## ZrHfO4 [P-1, #2], Zr-site Re (ReZr), ordered alloy
DFT-r2SCAN results
distance from the Re atom to its nearest neighbour, O (charge +3): 1.84 Å
displacement of the Re atom from the lattice site (charge +3): 0.03 Å
distance from the Re atom to its nearest neighbour, O (charge -1): 2.01 Å
displacement of the Re atom from the lattice site (charge -1): 0.36 Å
distance from the Re atom to its nearest neighbour, O (charge -2): 2.02 Å
displacement of the Re atom from the lattice site (charge -2): 0.42 Å

## alpha-TeO2 [P41212], Re on Te's site
DD-RSH-CAM results
remark: this charge state isn't settled
distance from the Re atom to its nearest neighbour, O (charge +3): 1.67 Å
displacement of the Re atom from the lattice site (charge +3): 0.10 Å
distance from the Re atom to its nearest neighbour, O (charge +2): 1.66 Å
displacement of the Re atom from the lattice site (charge +2): 0.43 Å
distance from the Re atom to its nearest neighbour, O (charge +1): 1.73 Å
displacement of the Re atom from the lattice site (charge +1): 0.36 Å